Crystal & Symmetry & System & Method & Remark & Result \\
\hline
adsorbate-free anatase TiO$_2$(101) & - & ordered monolayer of the carboxylic acid C7H5F9O2 (R-COOH → RCOO* + H*, R = 1H,1H,2H,2H-perfluorohexyl, H* on a surface anion), packing density 2.58 molecules/nm², 1 per supercell & BEEF-vdW on rev-vdW-DF2 geometries & not checked against measurements & reaction energy per molecule (from the uncoated surface and the gas, negative if favourable) -1.45 eV \\
magnesium aluminate spinel & - & P-on-O substitution ($\mathrm{P_{O}}$) & r2SCAN & the spin is unsure & unpaired electrons (charge +3) 0.0; unpaired electrons (charge +1) 2; unpaired electrons (charge 0) 1; unpaired electrons (charge -1) 0.0; local moment on the P atom (charge +1, in its PAW sphere) 0.70 μB; local moment on the P atom (charge 0, in its PAW sphere) 0.34 μB \\
Fe monomer at a close-packed step on Ag(100) & - & - & PBEsol & the same calculation in r2SCAN+rVV10 missed its lab check on barriers; the adatom is metastable, as it's lower once it enters or rearranges the surface & hopping barrier on the upper terrace 0.746 eV; hopping barrier along the step's foot 0.457 eV; barrier for descending the step by a hop, from its upper edge 0.986 eV; Ehrlich-Schwoebel barrier by a hop (descent saddle less terrace saddle) 0.335 eV; barrier for descending the step by exchange, from its upper edge 0.306 eV; Ehrlich-Schwoebel barrier by exchange (descent saddle less terrace saddle) -0.344 eV \\
rhombohedral barium titanate & - & Li-on-Ba substitution ($\mathrm{Li_{Ba}}$) & HSE06 & a further charge may be stable; not checked against measurements & highest stable charge 3 e; lowest stable charge -1 e \\
amorphous In-Ga-Zn oxide (In:Ga:Zn = 2:1:2) & - & In atom (bonded to 6 O at 2.13 to 2.28 Å), defect-free, quenched sample 6 & HSE06 on r2SCAN geometries & such values missed their lab check, which had only other elements; a learned potential made the glass & quadrupole coupling C_Q of ¹¹⁵In -107 MHz \\
bare θ-TaN(0001), ending in Ta & - & surface Ta atom (bonded to 3 N, and to N of the adsorbate; 0.1 Å above the adsorbate-free surface's top heavy atom) beside reacted SiMe2(NMe2)2 (split into C4H12NSi (on Ta) and C2H6N (on Ta)), coverage = 1.12/nm2 & PBEsol ΔSCF on r2SCAN+rVV10 geometries & its lab check passed, but had no case like this; the surface is metastable, as it has a lower form; its calibration, in a metal, may not carry over; other products may be lower & core-level Ta 4f7/2 binding energy (from the Fermi level, calibrated to one measured line) 22.67 eV \\
antipolar HfO$_2$ (Pbca, No. 61) with 3.12% C occupancy of the anion positions and 3.12% of the O positions unoccupied to compensate & - & Hf$_{32}$C$_2$O$_{60}$ supercell, zero stress & r2SCAN+rVV10 & - & mean Bader charge of Hf 2.69 e; mean Bader charge of O -1.37 e; mean Bader charge of C -2.00 e \\
low-cristobalite SiO$_2$(101) with 4.9 single silanol groups per square nanometre & - & reaction O-Cu(hfac)* + H2O → O-Cu(OH)* + Hhfac (co-reactant's ligand exchange; following O-H* + Cu(hfac)2 → O-Cu(hfac)* + Hhfac; the grafted Cu is bonded to one O of the surface), slab model with a 1.63 nm² lateral cell & transition-state theory on ωB97M-V//r2SCAN+rVV10 & r2SCAN+rVV10 missed its lab check on barriers; a higher saddle may lie on the way; the products lie above the transition state & log10 of the rate of crossing the barrier in s⁻¹ (from the gas at 1 Torr, per free site, 200 °C) -2.8; log10 of the rate of crossing the barrier in s⁻¹ (from the gas at 1 Torr, per free site, 300 °C) -2.0; log10 of the rate of crossing the barrier in s⁻¹ (from the gas at 1 Torr, per free site, 400 °C) -1.4; log10 of the rate constant of crossing the barrier in s⁻¹ (from the adsorbed state, 100 °C) -5.5; log10 of the rate constant of crossing the barrier in s⁻¹ (from the adsorbed state, 200 °C) -1.6; log10 of the rate constant of crossing the barrier in s⁻¹ (from the adsorbed state, 300 °C) 1.0 \\
amorphous ternary oxide containing gallium and zinc in a mole ratio of 1 to 5 & - & Ga atom (with a share of the trapped electrons; neighbours O at 1.87, 1.90 and 1.94 Å; nearest metal Ga at 2.51 Å; 1.76 Å from the defect) at an O vacancy (charge 0; the missing O was bonded to 2 Ga and 1 Zn; nearest metals Ga at 1.6 Å, Ga at 1.8 Å, Zn at 2.5 Å, Zn at 3.0 Å and Zn at 3.4 Å) & HSE06 ΔSCF on r2SCAN geometries & not checked against measurements; a learned potential made the glass & core-level Ga 2p binding-energy shift (relative to its element's mean in the defect-free film) -0.29 eV \\
amorphous CaMgSi2O6 & - & reaction Ca-O + H2 → Ca-H + H-O of one molecule with one Ca-O bond, at one 2.47 Å bond picked as typical, with the attacked Ca bonded to 5 O, and the leaving O to 1 Si, 2 Mg and 1 Ca at angles of 92°, 97° and 117° to the bond & transition-state theory on r2SCAN+rVV10 & not checked against measurements; a learned potential made the glass; other bonds change too; the search is unsure in glasses with a metal; rough, as the saddle's unstable mode wasn't resolved; no tunnelling or back reaction & log10 of the rate constant in s⁻¹ (once the molecule is beside the bond, 400 °C) -8.6; log10 of the rate constant in s⁻¹ (once the molecule is beside the bond, 900 °C) 0.1 \\
SiF$_2$I$_2$* dissociation to SiF$_2$I* + I* over the hexagonal MoSi$_2$(10$\bar{1}$1) surface with Si termination & - & - & optB88-vdW//rev-vdW-DF2 & not checked against measurements; the surface itself rearranges & reaction energy (each species adsorbed separately) -1.30 eV \\
gas-phase formation of In(OOH)F$_2$ and HF from InF$_3$ and H$_2$O$_2$ by protonolysis & - & - & PBE0-D3(BJ)//ωB97X-D3(BJ) & - & reaction enthalpy at 298 K 24.7 kJ/mol \\
HI decomposition (HI* → H* + I*) over Br-modified Mo(110) with 6.2 Br adatoms per nm² & - & slab area 1.12 × 10⁻¹⁴ cm² per cell & r2SCAN+rVV10//rev-vdW-DF2 & the same calculation in rev-vdW-DF2 missed its lab check on clean surfaces' barriers; the saddle is mainly another motion than the bond's breaking & activation barrier from the adsorbed reactant 0.12 eV; reverse activation barrier from the separately adsorbed products 2.55 eV \\
amorphous In-Ga oxide (In:Ga = 3:1) & - & O atom (bonded to 3 In; to 4 In without the defect; 1.56 Å from the defect) at interstitial H (charge -1; as a hydroxyl; nearest metals In at 2.5 Å, In at 2.5 Å, In at 2.6 Å, In at 2.8 Å and In at 3.2 Å) & r2SCAN & not checked against measurements; a learned potential made the glass; metals trap two of the electrons, and in HSE06 such forms are almost never as stable as charge +1; includes a lasting rearrangement of the glass; without the cell's charged background, about 0.2 eV higher per unit of positive charge; with the core hole its sign may differ & initial-state O 1s binding-energy shift (relative to its element's mean in the defect-free film) -0.56 eV; initial-state O 1s binding-energy shift (relative to the same atom without the defect) -0.48 eV \\
titanium diboride (TiB$_2$) & P6/mmm, no. 191 & Nb-on-Ti substitution ($\mathrm{Nb_{Ti}}$) & r2SCAN & - & Bader charge of Nb 1.44 e; magnetic moment of Nb 0 μB; relaxation volume 2.2 Å³; shortest Nb-B distance 2.40 Å; shortest Nb-Ti distance 3.03 Å \\
hafnon (hafnium silicate) & - & P-on-O substitution ($\mathrm{P_{O}}$), best-case growth conditions for incorporation, μ_P = 0 eV and μ_O = -4.3 eV with the elemental standard states as zero & r2SCAN with HSE06 band edges & an unsure finite-size correction; not checked against measurements & formation energy with Fermi level at valence band top (charge +7) -12.10 eV \\
magnesium oxide (MgO) & - & Al-Na pair ($\mathrm{Al_{Mg}}$–$\mathrm{Na_{Mg}}$), ground-state structure at each charge state q & r2SCAN & not checked against measurements & lowest principal value of the elastic dipole (positive if it expands the crystal) (charge 0) -0.7 eV; middle principal value of the elastic dipole (positive if it expands the crystal) (charge 0) 0.8 eV; highest principal value of the elastic dipole (positive if it expands the crystal) (charge 0) 1.5 eV \\
gaseous Ge(vinyl)2 & - & name: divinylgermanium & G0W0@ωB97X-D3(BJ)//ωB97X-D3(BJ) & not checked against measurements & binding energy of occupied level 12 (counted from the highest, with levels of like energy grouped) 24.2 eV \\
amorphous In-Ga-Zn oxide (In:Ga:Zn = 2:3:1) & - & O atom (bonded to 3 Ga; 2.48 Å from the defect) at an O vacancy holding one H (charge -1; as H on metal; the missing O was bonded to 2 In and 2 Ga; nearest metals In at 1.6 Å, In at 2.1 Å, Ga at 2.2 Å, Ga at 2.3 Å and Zn at 3.4 Å) & r2SCAN & not checked against measurements; a learned potential made the glass; metals trap two of the electrons, and in HSE06 such forms are almost never as stable as charge +1; without the cell's charged background, about 0.2 eV higher per unit of positive charge; with the core hole its sign may differ & initial-state O 1s binding-energy shift (relative to its element's mean in the defect-free film) -0.84 eV; initial-state O 1s binding-energy shift (relative to the same atom without the defect) 0.07 eV \\
amorphous ternary oxide containing indium and zinc in a mole ratio of 1 to 5 & - & O atom (bonded to 1 In and 3 Zn; 3.36 Å from the defect) at an O vacancy holding two H (charge 0; as two H on metals; the missing O was bonded to 2 In and 2 Zn; nearest metals Zn at 2.1 Å, Zn at 2.1 Å, In at 2.2 Å, In at 2.8 Å and Zn at 3.2 Å) & HSE06 on r2SCAN geometries & such values missed their lab check; a learned potential made the glass & quadrupole coupling C_Q of ¹⁷O 2.31 MHz \\
LiF(100) & - & ligand transfer F* + SiI(CH3)3 → I* + SiF(CH3)3, which hands I to a top Li atom (originally bonded to 5 F), 1.18 nm² cell & ωB97M-V//r2SCAN+rVV10 & not checked against measurements; the product has a lower form & reaction energy (from the separated reactants to the separated products) 1.16 eV; desorption energy of the gaseous product 1.12 eV \\
C on Si's site near the interface of SiO2 on 4H-SiC(1-100) & - & 5.8 Å into the amorphous SiO2 from interface 1, at a site bonded to 4 O & HSE06 & one site in one model & net spin moment (charge state 0) 0.00 μB; length of the C atom's shortest bond, to O (charge state 0) 1.197 Å; intrinsic atomic orbital (IAO) charge of the C atom (charge state 0) 0.75 e \\
gas-phase dissociative ionization e⁻ + GeH3(OSiMe3) → GeH2(OSiMe3)⁺ + H + 2 e⁻ & - & - & CCSD(T)//ωB97X-D3(BJ) & not checked against measurements & thermochemical threshold energy at 0 K 10.58 eV \\
hydroxylated α-Al2O3(0001), with 15.3 bridging OH per nm² & - & band of the Ti-O stretch of O bonded to two Al and Ti (mixed with the Al-O stretch of O bonded to two Al and Ti; one mode per cell) at the reacting site after the step O-SiMe3* + TiCl4 → O-TiCl3* + SiMe3Cl (earlier: SiMe3(NMe2) binds at O-H and loses NMe2 as HNMe2), 1.4 nm² cell & rev-vdW-DF2 & such values missed their lab check in r2SCAN+rVV10; the product may have lower forms & harmonic wavenumber 750 cm-1 \\